When an O atom (bonded to 2 Ga and 1 Zn; to 3 Ga without the defect; 3.37 Å from the defect) at an O vacancy (charge +2; the missing O was bonded to 1 Ga and 2 Zn; nearest metals Zn at 2.5 Å, Zn at 2.5 Å, Ga at 2.8 Å, Ga at 3.1 Å and Ga at 3.4 Å) in amorphous oxide of Ga and Zn in the atomic ratio 1:1 is calculated with DFT-r2SCAN (remark: not checked against measurements; a learned potential made the glass; includes a lasting rearrangement of the glass; without the cell's charged background, about 0.2 eV higher per unit of positive charge; with the core hole its sign may differ), the initial-state O 1s core-level binding energy shift relative to the O average in the defect-free film is 0.44 eV and the O 1s binding energy shift in the initial-state approximation, relative to the same atom without the defect is 0.12 eV.
We ran BEEF-vdW on rev-vdW-DF2 geometries on an ordered monolayer of the carboxylic acid C13H10O2 (R-COOH → RCOO* + H*, R = biphenyl-4-yl, H* on a surface anion) on bare monoclinic HfO2(001) (3.79 molecules per nm², 2 per cell) (remark: this kind of calculation missed its lab check; such changes were mostly too negative; the surface may rebuild to a lower form; includes a rearrangement of the surface) and found that its work function shift ΔΦ on coating (vacuum-level step, excluding band bending) is -2.38 eV.